DFT results

compound & space group & case & theory & remark & result \\
\hline
LaTlI & - & Ra substitutional on La in a sheet, 1 in 8 & GGA-PBEsol & doubtful: the moment doesn't fit the electron count, so bands are partly filled on this k-mesh & net spin magnetisation per cell 0.552 μ_B; maximum local spin moment 0.031 μ_B \\
WPd$_2$ (100) & Immm & 6.9 Å film & EAM (force field) & - & γ$_{surf}$ 2.09 J m-2 \\
Ge$_2$Si$_7$C & Imm2 & B substitutional on C, 1 in 5 & DFT-LDA & - & calculated HOMO-LUMO gap 0.000 eV \\
Pb$_4$S$_2$SeTe & P4mm & - & r²SCAN & - & cell parameter a 4.371 Å; lattice parameter c 12.53 Å; ρ$_{calc}$ 7.625 g/cm3; ⟨d$_{NN}$⟩ 2.912 Å; mean Pb–neighbor distance (6 nearest neighbors) 3.112 Å \\